DFT results

WSi2C3 in Imm2, (100) surface, 4.6 Å film by HSE06 (remark: doubtful) -> WF 4.55 eV
ordered ZrS$_{1.75}$Se$_{0.25}$, isolated sheet by HLE17 -> calculated maximum bandgap in the neighbourhood of the Fermi energy 1.433 eV, calculated HOMO-LUMO gap 1.433 eV
orthorhombic B$_3$IrNb in Cmcm by r2SCAN -> formation enthalpy -0.52 eV atom⁻¹
Pd6AuIn8 in R-3 by PBEsol -> K$_0$ 112 GPa
tetragonal dibarium germanate (Ba$_2$GeO$_4$) in I4/mmm by r2SCAN -> calculated band gap E$_g$ 3.13 eV
(110)-oriented tetragonal AgCu$_2$Zn$_3$ surface in P4/mmm, t$_{film}$ = 4.0 Å by r2SCAN (remark: doubtful) -> near-Fermi-level density of states (DOS, window half-width ≈ 0.2 eV) 0.372 states/eV per atom
monoclinic Ge$_3$Te$_4$ in C2/m by LDA (remark: doubtful: it includes the strain energy of another functional's geometry) -> formation enthalpy -0.02 eV atom⁻¹
trigonal ordered Rb$_{0.5}$K$_{1.5}$NaAs in P3m1 by r2SCAN+rVV10 -> effective mass of electrons 0.14 mₑ
(101)-oriented tetragonal Br$_4$Cl$_2$Cs$_2$Po surface in I4/mmm, t$_{film}$ = 18.8 Å by SCAN+rVV10 -> ionization potential (IP) 6.60 eV
Mg3Ag12Al in P4/mmm, neutral Ag vacancy (site 4 of 5), 32-atom cell, from the pure elements by optB88-vdW (remark: doubtful: it includes the strain energy of another functional's geometry) -> formation energy E$_f$ 0.86 eV
trigonal HfSSe$_7$Sn$_3$ in P3m1, neutral $\mathrm{Va_{Se}}$ center (site 2 of 7), 36-atom simulation cell by r2SCAN+D3(BJ) -> average outward displacement of the defect's nearest neighbors 0.355 Å, max. displacement of host atoms 0.378 Å
SrPdRhGe2 in P4/nmm, neutral Sr vacancy, 30-atom cell by r2SCAN -> near-Fermi-level density of states (DOS, window half-width ≈ 0.4 eV) 0.431 states/eV per atom
orthorhombic AsIrTe in Pmn2$_1$, neutral $\mathrm{Ir_{Te}}$ center, 24-atom simulation cell by PBEsol (remark: doubtful: the moment doesn't fit the electron count, so bands are partly filled on this k-mesh) -> calculated maximum bandgap in the neighbourhood of the Fermi energy 0.251 eV, calculated HOMO-LUMO gap 0.000 eV
K2ZrF6 in C2/c, neutral Zr vacancy, 54-atom cell by HSE06 -> average outward displacement of the defect's nearest neighbors -0.077 Å, max. displacement of host atoms 1.286 Å
(001)-oriented tetragonal GaGeMn surface in I4/mmm, t$_{film}$ = 23.0 Å by PBEsol -> magnetic moment per atom 0.61 Bohr magnetons per atom
(001)-oriented cubic AgAl surface in Fd$\bar{3}$m, t$_{film}$ = 6.0 Å by r2SCAN+D4 -> surface energy 1.25 J m-2
tetragonal MnPt$_8$ in I4/mmm, $\mathrm{Co_{Pt}}$ center (next to 1 Mn and 11 Pt), 1 of 24 replaced by r2SCAN -> substitution energy E$_{sub}$ -0.15 eV
(100)-oriented monoclinic CCl$_2$Eu$_2$N$_2$ surface in C2/m, t$_{film}$ = 9.4 Å by HSE12 -> max. atomic spin moment m$_s$ 6.870 Bohr magnetons
TiMo2Si2C5 in P3m1, In substituting for Si (site 1 of 2), 1 in 8 by HISS -> near-Fermi-level density of states (DOS, window half-width ≈ 0.4 eV) 0.319 states/eV per atom
La2Ag3CuAl4 in C222, Ba substituting for La, 1 in 6 by r2SCAN+SOC -> near-Fermi-level density of states (DOS, window half-width ≈ 0.4 eV) 0.564 states/eV per atom
monoclinic barium bismuth oxide in C2/m by r2SCAN -> near-Fermi-level density of states (DOS, window half-width ≈ 0.4 eV) 0.047 states/eV per atom
monoclinic Al$_8$Mo$_3$ in C2/m, $\mathrm{Ti_{Mo}}$ center (12-fold site), 1 of 9 replaced by PBEsol -> near-Fermi-level density of states (DOS, window half-width ≈ 0.4 eV) 0.356 states/eV per atom
triclinic CrN$_6$Ti$_3$Zr$_2$ in P$\bar{1}$, $\mathrm{Sc_{Zr}}$ center, 1 of 4 replaced by PBEsol -> near-Fermi-level density of states (DOS, window half-width ≈ 0.4 eV) 0.392 states/eV per atom, spin polarisation in the vicinity of the Fermi level -3.72 %, net spin magnetization integrated over the cell 3.072 Bohr magnetons, max. atomic spin moment m$_s$ 1.747 Bohr magnetons
PuS in Fm-3m by PBEsol -> K$_0$ 89 GPa [lab value: bulk modulus 119 GPa]